{"formula": "Ca3SeC3", "sg": "P-6m2", "xc": "HISS", "theoretical bandgap energy [eV]": 2.25}
{"formula": "MgGeP2O8", "sg": "C2/m", "xc": "HSE06+BSE", "binding energy of the first direct exciton [eV]": 0.927, "589 nm refractive index with excitonic contributions included": 1.744}